DFT results

Within TASK, In-Ti-O in the amorphous phase, cation composition In:Ti = 5:1 (remark: a learned potential made the glass; not checked against measurements) is found to have an average electron effective mass of 0.350 m_0.

In-Al-O in the amorphous phase, cation composition In:Al = 2:1 was studied in r²SCAN (remark: a learned potential made the glass; not checked against measurements), where its average electron effective mass equals 0.270 m_0, its high-frequency dielectric constant equals 3.87 and its density equals 5.73 g/cm³.

Sn-Zn-O in the amorphous phase, cation composition Sn:Zn = 1:2 was studied in HSE (remark: a learned potential made the glass; not checked against measurements), where its average electron effective mass equals 0.255 m_0.

Within TASK, amorphous InGaZnO4 of low density (5.24 g/cm³) (remark: a learned potential made the glass; not checked against measurements) is found to have an average electron effective mass of 0.339 m_0.

Within TASK, amorphous indium gallium zinc oxide with In:Ga:Zn = 10:1:1 (remark: a learned potential made the glass; not checked against measurements) is found to have an average electron effective mass of 0.251 m_0.

amorphous In-Hf-Zn oxide (In:Hf:Zn = 3:1:2) was studied in TASK (remark: a learned potential made the glass; not checked against measurements), where its average electron effective mass equals 0.324 m_0.

Within TASK, In-Zn-O in the amorphous phase, cation composition In:Zn = 1:2 (remark: a learned potential made the glass; not checked against measurements) is found to have an average electron effective mass of 0.251 m_0.

amorphous In-Ga-Zn oxide (In:Ga:Zn = 2:2:1) was studied in r²SCAN (remark: a learned potential made the glass; not checked against measurements), where its average electron effective mass equals 0.238 m_0.